Calculated properties

Within DFT-r2SCAN, Mg5Zr3 [P4/mmm] is found to have an interband part of Im ε(ω) at a photon energy of 0.5 eV of 76, an interband part of Im ε(ω) at a photon energy of 0.75 eV of 64, an interband part of Im ε(ω) at a photon energy of 1 eV of 75, an interband part of Im ε(ω) at a photon energy of 1.25 eV of 74, an interband part of Im ε(ω) at a photon energy of 1.5 eV of 53 and an interband part of Im ε(ω) at a photon energy of 2 eV of 21.

rhombohedral CuGa6Zn2 [R3] was studied in DFT-r2SCAN, where its interband part of Im ε(ω) at a photon energy of 0.5 eV equals 264, its interband part of Im ε(ω) at a photon energy of 0.75 eV equals 166, its interband part of Im ε(ω) at a photon energy of 1 eV equals 97, its interband part of Im ε(ω) at a photon energy of 1.25 eV equals 71, its interband part of Im ε(ω) at a photon energy of 1.5 eV equals 42 and its interband part of Im ε(ω) at a photon energy of 2 eV equals 22.